DFT results

According to r2SCAN, hydrogen interstitial near the heterointerface of an amorphous Al2O3 film on amorphous InGa3Zn2O8 (depth of 2.6 Å in amorphous Al2O3 from interface 1, 1 O neighbor(s) in charge state +1, 1 Al neighbor(s) in charge state -1) (remark: one site in one model; a metastable level in HSE06; the same calculation in HSE06 missed its lab check) has a defect level (0/-1) above EV of a-InGa3Zn2O8 of 1.52 eV. At the HISS level, substitutional tungsten (W_Ga) near the interface in an amorphous HfO2-on-InGa3Zn2O8 stack, both layers amorphous (1.5 Å deep in a-InGa3Zn2O8, measured from interface 1) (remark: one site in one model; the glass itself may hold the carrier; includes a wider rearrangement of the stack; the same calculation in HSE06 missed its lab check) shows a defect level (+3/+2) above EV of a-InGa3Zn2O8 of 3.63 eV.